CCSD(T)//ωB97X-D3(BJ) gives the electron-induced dipolar dissociation of gaseous TiCl<sub>3</sub>(NH<sub>2</sub>) into Cl⁻ and TiCl<sub>2</sub>(NH<sub>2</sub>)⁺ (remark: not checked against measurements; some of this molecule's thresholds have a large triples correction) a thermochemical reaction threshold ΔE(0 K) of 8.58 eV.